First-principles data

PET-OMat-S (machine-learned potential) gives Au_{Ge}× in GaAu₂CaGe [P4/nmm, tetragonal] (30-atom supercell, elemental reference states) an energy of formation of 0.33 eV.

vdW-DF-cx predicts that the (100) face of FeCaPN [P4/nmm, tetragonal] (5.4 Å thin film) has a magnetization M of 0.30 μB per atom.

PBEsol+DMFT predicts that GaNi₃ [Pm3̄m, cubic] has a largest lasting magnetic moment of any d shell in the paramagnetic regime of 0.164 Bohr magnetons, an instantaneous d-shell moment (maximum over sites) of 1.011 Bohr magnetons and a m*/m_band of 1.713.

LDA gives the (001) face of Sn₂Au₂CuAg [Immm, orthorhombic] (6.8 Å thin film) (remark: doubtful) an electron work function of 4.66 eV.

PBEsol+DMFT predicts that V_{Mn}× in HMnNiO₃ [Cmc2₁, orthorhombic] (24 atoms per supercell) has a largest lasting magnetic moment of any d shell in the paramagnetic regime of 2.922 Bohr magnetons and an instantaneous d-shell moment (maximum over sites) of 3.119 Bohr magnetons.

r2SCAN+rVV10 gives Mn₆Ca₃S₂I₁₆ [P1, triclinic] (long dopant–dopant distance) a net spin magnetisation per cell of 28 Bohr magnetons, a largest on-site spin moment of 4.624 Bohr magnetons and an E_int of the pair (< 0 for attraction) of -0.215 eV.

LDA gives a sheet of Ge₂ZrF₈ [C2/m, monoclinic] (2-layer stack) an ionization potential of 7.29 eV.

LDA predicts that the (010) face of AlGa₂As₃ [Cc, monoclinic] (6.9 Å thin film) has an EA of 4.09 eV.

optB88-vdW gives Mo_{W} in WTa₂Hf₂C₅ [R3̄m, rhombohedral] (on 1 of 4 sublattice sites) a near-Fermi-level density of states (DOS, window half-width ≈ 0.4 eV) of 0.290 states/eV per atom.

r²SCAN predicts that the (110) surface of Sc4RuAg3 [P4/mmm] (11.5 Å film) has a mean NN distance of 2.805 angstrom, a film thickness measured between the outermost atomic centers of 9.514 angstrom and a separation of the closest pair of atoms of 2.599 angstrom.

r²SCAN gives the (001) face of AlPdY [Pnma, orthorhombic] (15.3 Å thin film) a near-Fermi-level density of states (DOS, window half-width ≈ 0.2 eV) of 0.577 states/eV per atom.

r2SCAN+rVV10 gives a neutral Ru vacancy in Zr4Ru [I4/m] (25-atom cell, Ru-rich) (remark: doubtful: it includes the strain energy of another functional's geometry) an energy of formation of 2.21 eV.